HfZr₂GeO₈ (space group No. 6) by GGA-PBEsol → mean distance between the zirconium site and the 5 closest atoms 2.027 angstrom
HfZrO₄ (space group No. 11) by GGA-PBEsol → mean distance between the zirconium site and the 5 closest atoms 2.035 angstrom